W_2 on low-temperature (α) cristobalite SiO2(101), 4.9 F·nm⁻² (not reacted with the substrate) was studied in HSE06+D3(BJ)//r2SCAN+rVV10 (remark: the same calculation in r2SCAN+rVV10 missed its lab check; rests on an intact structure that is metastable against reacting with the surface; the flat form isn't level), where its energy of the heaped or upright form less the flat-lying form equals 0.49 eV.
Within rev-vdW-DF2, the InP(110)-supported Ag_6 cluster (bare support) (not reacted with the substrate) (remark: the same calculation in r2SCAN+rVV10 missed its lab check; a larger cell may hold a lower, longer shape) is found to have an energy of the heaped or upright form less the flat-lying form of -0.13 eV.